Simulation summary

Ni8SnAs2 [P-1]
functional: DFT-r2SCAN
tin electric field gradient (Vzz): 18.1 ×10²¹ V/m²
asymmetry parameter of the electric field gradient at Sn: 0.19
arsenic electric field gradient (Vzz): -7.88 ×10²¹ V/m²
asymmetry parameter of the electric field gradient at As: 0.65
magnitude of e²qQ/h at the As site: 59.2 MHz
highest zero-field quadrupole resonance frequency of the As nuclei: 31.6 MHz

ZrTa2AlC2 [P63/mmc]
functional: DFT-r2SCAN
zirconium electric field gradient (Vzz): 0.32 ×10²¹ V/m²
asymmetry parameter of the electric field gradient at Zr: 0.00
magnitude of e²qQ/h at the Zr site: 1.35 MHz
highest zero-field quadrupole resonance frequency of the Zr nuclei: 0.405 MHz
tantalum electric field gradient (Vzz): 9.96 ×10²¹ V/m²
asymmetry parameter of the electric field gradient at Ta: 0.00

Li₃Lu(BO₃)₂ [P2₁/c]
functional: DFT-r2SCAN
lutetium electric field gradient (Vzz): -16.1 ×10²¹ V/m²
asymmetry parameter of the electric field gradient at Lu: 0.64
magnitude of e²qQ/h at the Lu site: 1356 MHz
highest zero-field quadrupole resonance frequency of the Lu nuclei: 278 MHz
boron electric field gradient (Vzz): 2.76 ×10²¹ V/m²
asymmetry parameter of the electric field gradient at B: 0.03

Sc2MgAg [P4/mmm]
functional: DFT-r2SCAN
scandium electric field gradient (Vzz): -1.25 ×10²¹ V/m²
asymmetry parameter of the electric field gradient at Sc: 0.98
magnitude of e²qQ/h at the Sc site: 6.65 MHz
highest zero-field quadrupole resonance frequency of the Sc nuclei: 1.28 MHz
magnesium electric field gradient (Vzz): -0.89 ×10²¹ V/m²
asymmetry parameter of the electric field gradient at Mg: 0.00

AgAsSeO₆ [P312]
functional: DFT-r2SCAN
selenium electric field gradient (Vzz): 1.59 ×10²¹ V/m²
asymmetry parameter of the electric field gradient at Se: 0.00
oxygen electric field gradient (Vzz): -14.5 ×10²¹ V/m²
asymmetry parameter of the electric field gradient at O: 0.91
magnitude of e²qQ/h at the O site: 8.95 MHz
highest zero-field quadrupole resonance frequency of the O nuclei: 2.40 MHz

SrCaCo [C2/m]
functional: r²SCAN+rVV10
strontium electric field gradient (Vzz): -4.52 ×10²¹ V/m²
asymmetry parameter of the electric field gradient at Sr: 0.52
magnitude of e²qQ/h at the Sr site: 33.3 MHz
highest zero-field quadrupole resonance frequency of the Sr nuclei: 5.43 MHz
calcium electric field gradient (Vzz): -1.98 ×10²¹ V/m²
asymmetry parameter of the electric field gradient at Ca: 0.98

CsCaI₂Cl [P4/mmm]
functional: r²SCAN+rVV10
chlorine electric field gradient (Vzz): 3.94 ×10²¹ V/m²
asymmetry parameter of the electric field gradient at Cl: 0.00
magnitude of e²qQ/h at the Cl site: 7.78 MHz
highest zero-field quadrupole resonance frequency of the Cl nuclei: 3.89 MHz

SrAg₂ZrCl₈ [P1̄]
functional: r²SCAN+rVV10
silver electric field gradient (Vzz): -7.69 ×10²¹ V/m²
asymmetry parameter of the electric field gradient at Ag: 0.56
strontium electric field gradient (Vzz): 6.65 ×10²¹ V/m²
asymmetry parameter of the electric field gradient at Sr: 0.86
magnitude of e²qQ/h at the Sr site: 49.0 MHz
highest zero-field quadrupole resonance frequency of the Sr nuclei: 7.65 MHz

Ba3GdScS6 [R-3c]
functional: r²SCAN+rVV10
sulfur electric field gradient (Vzz): 0.70 ×10²¹ V/m²
asymmetry parameter of the electric field gradient at S: 0.70
magnitude of e²qQ/h at the S site: 1.17 MHz
highest zero-field quadrupole resonance frequency of the S nuclei: 0.629 MHz

PtCuAgAu [P4mm]
functional: DFT-r2SCAN
copper electric field gradient (Vzz): -0.48 ×10²¹ V/m²
asymmetry parameter of the electric field gradient at Cu: 0.00
magnitude of e²qQ/h at the Cu site: 2.54 MHz
highest zero-field quadrupole resonance frequency of the Cu nuclei: 1.27 MHz
silver electric field gradient (Vzz): -2.55 ×10²¹ V/m²
asymmetry parameter of the electric field gradient at Ag: 0.00

Sc4N2S3 [C2/m]
functional: DFT-r2SCAN
nitrogen electric field gradient (Vzz): -1.70 ×10²¹ V/m²
asymmetry parameter of the electric field gradient at N: 0.16
magnitude of e²qQ/h at the N site: 0.840 MHz
highest zero-field quadrupole resonance frequency of the N nuclei: 0.663 MHz

La₇SbS₅ [Cmcm]
functional: r²SCAN+rVV10
antimony electric field gradient (Vzz): -10.5 ×10²¹ V/m²
asymmetry parameter of the electric field gradient at Sb: 0.44
magnitude of e²qQ/h at the Sb site: 137 MHz
highest zero-field quadrupole resonance frequency of the Sb nuclei: 39.8 MHz

In2V2O7 [Cm]
functional: r²SCAN+U
indium electric field gradient (Vzz): -4.65 ×10²¹ V/m²
asymmetry parameter of the electric field gradient at In: 0.67
magnitude of e²qQ/h at the In site: 86.8 MHz
highest zero-field quadrupole resonance frequency of the In nuclei: 13.9 MHz

Nb₅Ru₆Sn [Immm]
functional: DFT-r2SCAN
tin electric field gradient (Vzz): -4.69 ×10²¹ V/m²
asymmetry parameter of the electric field gradient at Sn: 0.25

Cu₈Zn₂Ga [Immm]
functional: DFT-r2SCAN
zinc electric field gradient (Vzz): -2.77 ×10²¹ V/m²
asymmetry parameter of the electric field gradient at Zn: 0.22
magnitude of e²qQ/h at the Zn site: 8.17 MHz
highest zero-field quadrupole resonance frequency of the Zn nuclei: 2.43 MHz
gallium electric field gradient (Vzz): -2.24 ×10²¹ V/m²
asymmetry parameter of the electric field gradient at Ga: 0.54

(NH₃)₂·H₂O [P2₁/c]
functional: r²SCAN+rVV10
oxygen electric field gradient (Vzz): -10.7 ×10²¹ V/m²
asymmetry parameter of the electric field gradient at O: 0.96
magnitude of e²qQ/h at the O site: 6.61 MHz
highest zero-field quadrupole resonance frequency of the O nuclei: 1.76 MHz

HfNbAl₆ [P4/mmm]
functional: DFT-r2SCAN
hafnium electric field gradient (Vzz): -10.0 ×10²¹ V/m²
asymmetry parameter of the electric field gradient at Hf: 0.00
magnitude of e²qQ/h at the Hf site: 818 MHz
highest zero-field quadrupole resonance frequency of the Hf nuclei: 175 MHz
niobium electric field gradient (Vzz): -8.89 ×10²¹ V/m²
asymmetry parameter of the electric field gradient at Nb: 0.00

Ni₉SiSb₂ [P4/mmm]
functional: DFT-r2SCAN
silicon electric field gradient (Vzz): -0.64 ×10²¹ V/m²
asymmetry parameter of the electric field gradient at Si: 0.00
antimony electric field gradient (Vzz): 2.71 ×10²¹ V/m²
asymmetry parameter of the electric field gradient at Sb: 0.00
magnitude of e²qQ/h at the Sb site: 35.6 MHz
highest zero-field quadrupole resonance frequency of the Sb nuclei: 10.7 MHz

Rb₂Au₂ZrTe₄ [C222]
functional: r²SCAN+rVV10
rubidium electric field gradient (Vzz): -1.27 ×10²¹ V/m²
asymmetry parameter of the electric field gradient at Rb: 0.24
magnitude of e²qQ/h at the Rb site: 4.09 MHz
highest zero-field quadrupole resonance frequency of the Rb nuclei: 2.06 MHz
zirconium electric field gradient (Vzz): 1.35 ×10²¹ V/m²
asymmetry parameter of the electric field gradient at Zr: 0.00

Ca₂AgAu₄Sn₃ [P4̄m2]
functional: DFT-r2SCAN
calcium electric field gradient (Vzz): 0.58 ×10²¹ V/m²
asymmetry parameter of the electric field gradient at Ca: 0.33
magnitude of e²qQ/h at the Ca site: 0.571 MHz
highest zero-field quadrupole resonance frequency of the Ca nuclei: 0.121 MHz
silver electric field gradient (Vzz): 5.15 ×10²¹ V/m²
asymmetry parameter of the electric field gradient at Ag: 0.00

LaIr2Al9 [I41/amd]
functional: DFT-r2SCAN
lanthanum electric field gradient (Vzz): -3.64 ×10²¹ V/m²
asymmetry parameter of the electric field gradient at La: 0.00
magnitude of e²qQ/h at the La site: 18.2 MHz
highest zero-field quadrupole resonance frequency of the La nuclei: 3.89 MHz

Rb₂CeAcSe₄ [P2/m]
functional: r²SCAN+rVV10
actinium electric field gradient (Vzz): 12.0 ×10²¹ V/m²
asymmetry parameter of the electric field gradient at Ac: 0.32

MnCo2Al4 [R-3m]
functional: DFT-r2SCAN
manganese electric field gradient (Vzz): 0.11 ×10²¹ V/m²
asymmetry parameter of the electric field gradient at Mn: 0.00
magnitude of e²qQ/h at the Mn site: 0.891 MHz
highest zero-field quadrupole resonance frequency of the Mn nuclei: 0.267 MHz
cobalt electric field gradient (Vzz): 1.06 ×10²¹ V/m²
asymmetry parameter of the electric field gradient at Co: 0.00

Ti2IrCu [P4/mmm]
functional: DFT-r2SCAN
titanium electric field gradient (Vzz): 2.83 ×10²¹ V/m²
asymmetry parameter of the electric field gradient at Ti: 0.76
magnitude of e²qQ/h at the Ti site: 16.9 MHz
highest zero-field quadrupole resonance frequency of the Ti nuclei: 3.39 MHz
copper electric field gradient (Vzz): -1.88 ×10²¹ V/m²
asymmetry parameter of the electric field gradient at Cu: 0.00

VNiRh₂ [R3̄m]
functional: DFT-r2SCAN
nickel electric field gradient (Vzz): 1.18 ×10²¹ V/m²
asymmetry parameter of the electric field gradient at Ni: 0.14
magnitude of e²qQ/h at the Ni site: 4.63 MHz
highest zero-field quadrupole resonance frequency of the Ni nuclei: 2.32 MHz
rhodium electric field gradient (Vzz): 2.09 ×10²¹ V/m²
asymmetry parameter of the electric field gradient at Rh: 0.27

spinel MgSc₂Se₄
functional: DFT-r2SCAN
magnesium electric field gradient (Vzz): 0.00 ×10²¹ V/m²
scandium electric field gradient (Vzz): 0.23 ×10²¹ V/m²
asymmetry parameter of the electric field gradient at Sc: 0.00
magnitude of e²qQ/h at the Sc site: 1.20 MHz
highest zero-field quadrupole resonance frequency of the Sc nuclei: 0.258 MHz
selenium electric field gradient (Vzz): 3.91 ×10²¹ V/m²

VRhAs [P6̄2m]
functional: DFT-r2SCAN
vanadium electric field gradient (Vzz): 3.59 ×10²¹ V/m²
asymmetry parameter of the electric field gradient at V: 0.91
magnitude of e²qQ/h at the V site: 4.51 MHz
highest zero-field quadrupole resonance frequency of the V nuclei: 0.880 MHz
rhodium electric field gradient (Vzz): -3.57 ×10²¹ V/m²
asymmetry parameter of the electric field gradient at Rh: 0.45

ZrPdZn [P6₃/mmc]
functional: DFT-r2SCAN
zirconium electric field gradient (Vzz): 8.30 ×10²¹ V/m²
asymmetry parameter of the electric field gradient at Zr: 0.00
magnitude of e²qQ/h at the Zr site: 35.3 MHz
highest zero-field quadrupole resonance frequency of the Zr nuclei: 10.6 MHz
palladium electric field gradient (Vzz): 9.56 ×10²¹ V/m²
asymmetry parameter of the electric field gradient at Pd: 0.00

Sr₂Ru₃O₁₀ [P1̄]
functional: DFT-r2SCAN
strontium electric field gradient (Vzz): -7.84 ×10²¹ V/m²
asymmetry parameter of the electric field gradient at Sr: 0.86
magnitude of e²qQ/h at the Sr site: 57.8 MHz
highest zero-field quadrupole resonance frequency of the Sr nuclei: 9.04 MHz

FeRh₆Pd [P4/mmm]
functional: DFT-r2SCAN
iron electric field gradient (Vzz): -1.04 ×10²¹ V/m²
asymmetry parameter of the electric field gradient at Fe: 0.00
palladium electric field gradient (Vzz): -1.70 ×10²¹ V/m²
asymmetry parameter of the electric field gradient at Pd: 0.00
magnitude of e²qQ/h at the Pd site: 27.1 MHz
highest zero-field quadrupole resonance frequency of the Pd nuclei: 8.13 MHz

C₂₀H₁₄N₂O₂ [P2₁/c]
functional: r²SCAN+rVV10
oxygen electric field gradient (Vzz): 14.2 ×10²¹ V/m²
asymmetry parameter of the electric field gradient at O: 0.75
magnitude of e²qQ/h at the O site: 8.79 MHz
highest zero-field quadrupole resonance frequency of the O nuclei: 2.42 MHz
nitrogen electric field gradient (Vzz): -8.95 ×10²¹ V/m²
asymmetry parameter of the electric field gradient at N: 0.16

Y2ZrIr4Ge3 [P-4m2]
functional: DFT-r2SCAN
yttrium electric field gradient (Vzz): 2.67 ×10²¹ V/m²
asymmetry parameter of the electric field gradient at Y: 0.13
zirconium electric field gradient (Vzz): 2.68 ×10²¹ V/m²
asymmetry parameter of the electric field gradient at Zr: 0.00
magnitude of e²qQ/h at the Zr site: 11.4 MHz
highest zero-field quadrupole resonance frequency of the Zr nuclei: 3.43 MHz